Computed values

## gaseous NbCl4(NHtBu)⁻, doublet, anion of: (tert-butylamido)tetrachloroniobium
ωB97X-D3(BJ) results
minimum Nb–Cl distance between central atom and ligand: 2.356 angstrom
longest center-to-ligand Nb–Cl distance: 2.439 angstrom
internuclear separation R(Nb–N): 1.941 angstrom
Cl-Nb-Cl bond angle (min.): 89 °
maximum Cl–Nb–Cl valence angle: 177 °
narrowest Cl–Nb–N angle: 85 °